single oxygen vacancy flanked by 2 N that substitute for 2 O, near the interface of amorphous HfO2 on amorphous In3GaZn2O8, 0.5 Å into the amorphous In3GaZn2O8 from interface 1
functional: DFT-r2SCAN
remark: one site in one model; one charge is only metastable; the glass itself may hold the carrier; involves a charge at which two N have bonded as N2 or its anion; the defect moves or rebonds away from this site; the same calculation in HSE06 missed its lab check
ε(+5/-2) − E_VBM, a-In3GaZn2O8: 1.41 eV